Task: estimate the transition-state theory on r2SCAN+rVV10 (no better than guessing on published processes) result for the initial uptake of MoCl5 after the inhibitor 3-hexyne (100 Pa; a layer with a one-molecule gap in each cell wherever it stays) on clean Cu(111) surface versus an a-SiO2 surface with 4.1 OH groups per nm² (10 Pa precursor partial pressure) (remark: this method missed its lab check on sticking probabilities; first steps on ideal surfaces, not a film's selectivity; one patch of a glass that a learned potential made; the slab has a lower form; this approach missed its lab check on selectivity; uptake on Cu(111) may be too high; uptake on SiO2 may be too low).
Answer: log10[uptake rate on Cu(111) / uptake rate on SiO2] at 250 °C 1.0, log10[uptake rate on Cu(111) / uptake rate on SiO2] at 400 °C 1.8 and log10[uptake rate on Cu(111) / uptake rate on SiO2] at 550 °C 2.2